Q: What does DFT (PBEsol) give for V2MoB6 (space group R-3m) (remark: doubtful: the cell and its end members may not have kept one structure)?
A: The alloy formation enthalpy from the P6/mmm parent compounds VB2 and MoB2 is 3.395 meV per atom.

Q: What does DFT (PBE) give for VMo2B6 (space group R-3m) (remark: doubtful: the cell and its end members may not have kept one structure)?
A: The alloy formation enthalpy from the P6/mmm parent compounds VB2 and MoB2 is 7.473 meV per atom.